Calculated properties

formula & space group & method & result \\
\hline
Ti2RhAl & F-43m & DFT-r2SCAN & free-carrier plasma energy without interband screening 2.72 eV; first (lowest) plasmon energy 16.35 eV; solar absorptance αs (opaque) 46 %; daylight transmission at 10 nm thickness 14 %; avg. Im ε_inter for λ from 800 to 2500 nm 13 \\
C14H12CdN8S2 & No. 2 & r2SCAN+rVV10 & heat of formation 0.1 eV per atom \\